Simulation summary

At the transition-state theory on rev-vdW-DF2//r²SCAN+rVV10 level, the etch step (*O)3Si(OH) + SF4(g) → (*O)3SiF + SF3(OH)(g) (SF4 replacing OH) on OH-covered SiO2 (101) surface (α-cristobalite model) with 4.9 (Si-O)3Si-OH groups per nm² (1.63 nm^2 surface supercell) (remark: r2SCAN+rVV10 missed its lab check on barriers) shows a log10(rate/s⁻¹) per free site, from the gas at 1 Torr and 25 °C of -7.6, a log10(rate/s⁻¹) per free site, from the gas at 1 Torr and 250 °C of -4.2, a log10(rate/s⁻¹) per free site, from the gas at 1 Torr and 600 °C of -2.3, a log10 of the rate coefficient in s⁻¹ for crossing the activation barrier from the adsorbed state, 25 °C of -2.4, a log10 of the rate coefficient in s⁻¹ for crossing the activation barrier from the adsorbed state, 250 °C of 3.3 and a log10 of the rate coefficient in s⁻¹ for crossing the activation barrier from the adsorbed state, 600 °C of 6.3.

According to transition-state theory on rev-vdW-DF2//r²SCAN+rVV10, the reaction Si-H* + BCl3 → Si-BCl2* + HCl (ligand exchange on a hydrogen-ended surface) on silicon (111) surface with one Si–H bond per top-layer atom (slab area 1.15 nm² per cell) (remark: not checked against measurements) has a log10(r/s⁻¹) per free site from the gas at 1 Torr and 100 °C of -14.4, a log10(r/s⁻¹) per free site from the gas at 1 Torr and 200 °C of -10.9, a log10(r/s⁻¹) per free site from the gas at 1 Torr and 300 °C of -8.6, a log10(r/s⁻¹) per free site from the gas at 1 Torr and 400 °C of -7.0, a log10(k_f/s⁻¹) at 100 °C starting from the adsorbed pre-reaction complex of -6.8 and a log10(k_f/s⁻¹) at 200 °C starting from the adsorbed pre-reaction complex of -2.8.

According to transition-state theory on HSE06-D3(BJ)//r²SCAN+rVV10, the reaction SiCl3CH3(g) → SiCl2CH3* + Cl* (dissociative adsorption) at two neighbouring top atoms (bare Si and bare Si) on 4H-SiC(0001), otherwise H-terminated (periodic surface cell, 0.98 nm²) (remark: r2SCAN+rVV10 missed its lab check on barriers; a spin crossing wasn't calculated; its electronic state is in doubt) has a log10(rate/s⁻¹) per free site from the gas at 1 Torr, 1100 °C of 2.5, a log10(rate/s⁻¹) per free site from the gas at 1 Torr, 1350 °C of 2.3 and a log10(rate/s⁻¹) per free site from the gas at 1 Torr, 1600 °C of 2.3.

According to transition-state theory on r²SCAN+rVV10, the reaction Ga(CH3)3(g) → Ga(CH3)2* + CH3* (dissociative adsorption) at the two atoms of one dimer (bare As and bare As) on clean GaAs(001)-β2(2×4) (the dimer is a top one, 2.55 nm² cell) (remark: this method missed its lab check on barriers; a barrierless path may exist) has a log10(rate/s⁻¹) per free site from the gas at 1 Torr, 400 °C of -4.8, a log10(rate/s⁻¹) per free site from the gas at 1 Torr, 550 °C of -3.7, a log10(rate/s⁻¹) per free site from the gas at 1 Torr, 700 °C of -2.9, a lg(k/s⁻¹), adsorbed state → TS, at 400 °C of 3.0, a lg(k/s⁻¹), adsorbed state → TS, at 550 °C of 4.8 and a lg(k/s⁻¹), adsorbed state → TS, at 700 °C of 6.0.

At the transition-state theory on rev-vdW-DF2//r²SCAN+rVV10 level, the reaction Ge2H6(g) → GeH3* + GeH3* (dissociative adsorption; GeH3 goes to the Ge atom and GeH3 to the Si atom) at the two atoms of one dimer (bare Si and bare Ge) on strained Si0.75Ge0.25(001)-(2×1):H, lattice-matched in plane to Si (−1.0%), with the reaction site excluded from the H coverage (periodic surface cell, 2.36 nm²) (remark: r2SCAN+rVV10 missed its lab check on barriers; one random arrangement of the alloy) shows a log10(rate/s⁻¹) per free site from the gas at 1 Torr, 400 °C of -0.3, a log10(rate/s⁻¹) per free site from the gas at 1 Torr, 600 °C of 0.2, a log10(rate/s⁻¹) per free site from the gas at 1 Torr, 800 °C of 0.6, a log10(rate/s⁻¹) per free site from the gas at 1 Torr, 1000 °C of 0.9, a lg(k/s⁻¹), adsorbed state → TS, at 400 °C of 7.1 and a lg(k/s⁻¹), adsorbed state → TS, at 600 °C of 8.4.

According to transition-state theory on r²SCAN+rVV10, the ligand transfer Cl* + Hacac → acac* + HCl, which hands acac to a top Hf atom (originally bonded to 4 O and 3 Cl) on chlorinated monoclinic HfO2(-111) surface at a Cl coverage of 9.2 nm⁻² (1.31 nm^2 surface supercell) (remark: this method missed its lab check on barriers; a higher saddle may lie on the way; a lower path may exist; includes the strain of a crowded layer) has a log10(rate/s⁻¹) per free site, from the gas at 1 Torr and 150 °C of -9.2, a log10(rate/s⁻¹) per free site, from the gas at 1 Torr and 250 °C of -7.4, a log10(rate/s⁻¹) per free site, from the gas at 1 Torr and 350 °C of -6.2, a log10 of the rate coefficient in s⁻¹ for crossing the activation barrier from the adsorbed state, 150 °C of -2.8, a log10 of the rate coefficient in s⁻¹ for crossing the activation barrier from the adsorbed state, 250 °C of 0.1 and a log10 of the rate coefficient in s⁻¹ for crossing the activation barrier from the adsorbed state, 350 °C of 2.0.

At the transition-state theory on HSE06-D3(BJ)//r²SCAN+rVV10 with a CCSD(T) cluster correction level, the etch step (*N)2(*NH)SiF + H2O(g) → (*N)2SiF(OH)···*NH2 (H2O adding across the Si-N back bond (to *NH); biaxially strained by +2%) on (0001) face of beta-Si3N4 carrying 6.0 NH2 and 6.0 NH groups per square nanometer (supercell cross-section 1.56 nm²) (remark: r2SCAN+rVV10 missed its lab check on barriers) shows a log10(r/s⁻¹) for barrier crossing per vacant site from the gas at 1 Torr and 25 °C of -21.4, a log10(r/s⁻¹) for barrier crossing per vacant site from the gas at 1 Torr and 250 °C of -11.6, a log10(r/s⁻¹) for barrier crossing per vacant site from the gas at 1 Torr and 600 °C of -6.3, a log₁₀[k(25 °C)/s⁻¹] for reaction from the adsorbed complex of -17.6, a log₁₀[k(250 °C)/s⁻¹] for reaction from the adsorbed complex of -5.4 and a log₁₀[k(600 °C)/s⁻¹] for reaction from the adsorbed complex of 1.0.

At the transition-state theory on r²SCAN+rVV10 level, the etch step *Mg + *OH + HBr(g) → *Mg-Br + H2O(g) (HBr turning OH into H2O; once the site has reacted with 1 HBr) on uncovered MgO (100) crystal face (supercell cross-section 1.41 nm²) (remark: not checked against measurements; a barrierless path may exist; the products lie above the transition state) shows a log10(r/s⁻¹) for barrier crossing per vacant site from the gas at 1 Torr and 250 °C of 0.0, a log10(r/s⁻¹) for barrier crossing per vacant site from the gas at 1 Torr and 600 °C of 1.3, a log₁₀[k(25 °C)/s⁻¹] for reaction from the adsorbed complex of -3.5, a log₁₀[k(250 °C)/s⁻¹] for reaction from the adsorbed complex of 3.6 and a log₁₀[k(600 °C)/s⁻¹] for reaction from the adsorbed complex of 7.4.

According to transition-state theory on rev-vdW-DF2//r²SCAN+rVV10, the reaction SiH2Cl2(g) → SiHCl2* + H* (dissociative adsorption) at neighbouring atoms of two dimers in one row (bare Ge and bare Ge) on 2×1-reconstructed clean Si(001) (periodic surface cell, 2.36 nm²) (remark: r2SCAN+rVV10 missed its lab check on barriers; a state with two lone dangling bonds may have a lower, spin-polarized form) has a log10(rate/s⁻¹) per free site from the gas at 1 Torr, 400 °C of 0.5, a log10(rate/s⁻¹) per free site from the gas at 1 Torr, 600 °C of 0.8, a log10(rate/s⁻¹) per free site from the gas at 1 Torr, 800 °C of 0.9, a log10(rate/s⁻¹) per free site from the gas at 1 Torr, 1000 °C of 1.1, a lg(k/s⁻¹), adsorbed state → TS, at 400 °C of 8.4 and a lg(k/s⁻¹), adsorbed state → TS, at 600 °C of 9.1.

At the transition-state theory on RPBE//r²SCAN+rVV10 level, the etch step CHF3(g) → CHF2 (on 1 Ge) + F (on 1 Ge) (CHF3 breaking its C-F bond) on clean p(2×2)-reconstructed Ge(100) surface with buckled dimers (1.28 nm^2 surface supercell) (remark: not checked against measurements) shows a log10(rate/s⁻¹) per free site, from the gas at 1 Torr and 25 °C of -21.9, a log10(rate/s⁻¹) per free site, from the gas at 1 Torr and 250 °C of -11.7 and a log10(rate/s⁻¹) per free site, from the gas at 1 Torr and 600 °C of -6.0.

At the transition-state theory on RPBE//r²SCAN+rVV10 level, the reaction AsH3(g) → AsH2* + H* (dissociative adsorption; AsH2 goes to the Ga atom and H to the P atom) at two bonded surface atoms (bare Ga and bare P) on clean In0.5Ga0.5P(110) (1.36 nm² cell) (remark: r2SCAN+rVV10 missed its lab check on barriers; one random arrangement of the alloy) shows a log10(rate/s⁻¹) per free site from the gas at 1 Torr, 400 °C of -4.5, a log10(rate/s⁻¹) per free site from the gas at 1 Torr, 550 °C of -3.1 and a log10(rate/s⁻¹) per free site from the gas at 1 Torr, 700 °C of -2.1.

At the transition-state theory on HSE06-D3(BJ)//r²SCAN+rVV10 level, the ligand transfer F* + SiCl4 → Cl* + SiFCl3, which hands Cl to a top Hf atom (originally bonded to 6 F) on HfF4(100) (1.52 nm² cell) (remark: r2SCAN+rVV10 missed its lab check on barriers) shows a log10(rate/s⁻¹) per free site, from the gas at 1 Torr and 150 °C of -3.7, a log10(rate/s⁻¹) per free site, from the gas at 1 Torr and 250 °C of -2.9, a log10(rate/s⁻¹) per free site, from the gas at 1 Torr and 350 °C of -2.4, a log10 of the rate coefficient in s⁻¹ for crossing the activation barrier from the adsorbed state, 150 °C of 1.9, a log10 of the rate coefficient in s⁻¹ for crossing the activation barrier from the adsorbed state, 250 °C of 3.7 and a log10 of the rate coefficient in s⁻¹ for crossing the activation barrier from the adsorbed state, 350 °C of 5.0.

According to transition-state theory on HSE06-D3(BJ)//r²SCAN+rVV10, the etch step CHF3(g) → CF2 (near the surface, with no covalent bond to it) + F (on 1 Sn) + H (on 1 O) (CHF3 breaking its C-F bond) on pristine rutile SnO2(110) (supercell cross-section 1.29 nm²) (remark: not checked against measurements; sensitive to the slab's thickness) has a log10(r/s⁻¹) for barrier crossing per vacant site from the gas at 1 Torr and 25 °C of 0.7, a log10(r/s⁻¹) for barrier crossing per vacant site from the gas at 1 Torr and 250 °C of 1.2, a log10(r/s⁻¹) for barrier crossing per vacant site from the gas at 1 Torr and 600 °C of 1.7, a log₁₀[k(25 °C)/s⁻¹] for reaction from the adsorbed complex of 2.5, a log₁₀[k(250 °C)/s⁻¹] for reaction from the adsorbed complex of 7.0 and a log₁₀[k(600 °C)/s⁻¹] for reaction from the adsorbed complex of 9.4.

At the transition-state theory on RPBE//r²SCAN+rVV10 level, the etch step CF3I(g) → CF3 (on 1 O and 1 Zr) + I (on 2 Zr) (CF3I breaking its C-I bond) on bare m-ZrO2(-111) (supercell cross-section 1.33 nm²) (remark: not checked against measurements) shows a log10(r/s⁻¹) for barrier crossing per vacant site from the gas at 1 Torr and 25 °C of -39.0, a log10(r/s⁻¹) for barrier crossing per vacant site from the gas at 1 Torr and 250 °C of -21.9 and a log10(r/s⁻¹) for barrier crossing per vacant site from the gas at 1 Torr and 600 °C of -12.5.

At the transition-state theory on HSE06-D3(BJ)//r²SCAN+rVV10 level, the reaction H2(g) → H* + H* (dissociative adsorption; H goes to the Al adatom and H to the N rest atom) at an adatom and the nearest rest atom (bare Al and bare N) on 2×2 Al adatom structure of clean AlN(000-1) (periodic surface cell, 1.00 nm²) (remark: r2SCAN+rVV10 missed its lab check on barriers) shows a log10(rate/s⁻¹) per free site from the gas at 1 Torr, 1100 °C of 3.2, a log10(rate/s⁻¹) per free site from the gas at 1 Torr, 1350 °C of 3.3 and a log10(rate/s⁻¹) per free site from the gas at 1 Torr, 1600 °C of 3.4.

According to transition-state theory on ωB97M-V//r²SCAN+rVV10, the reaction GeH4(g) + Cl* → H* + GeH3Cl(g) (exchange with a surface group; the two bonds swap partners) at a surface Sn atom next to Ge on Cl-passivated Ge(001)-(2×1) (periodic surface cell, 2.56 nm²) (remark: not checked against measurements) has a log10(rate/s⁻¹) per free site from the gas at 1 Torr, 300 °C of -8.3, a log10(rate/s⁻¹) per free site from the gas at 1 Torr, 400 °C of -6.6, a log10(rate/s⁻¹) per free site from the gas at 1 Torr, 500 °C of -5.4, a lg(k/s⁻¹), adsorbed state → TS, at 300 °C of -0.3 and a lg(k/s⁻¹), adsorbed state → TS, at 400 °C of 1.5.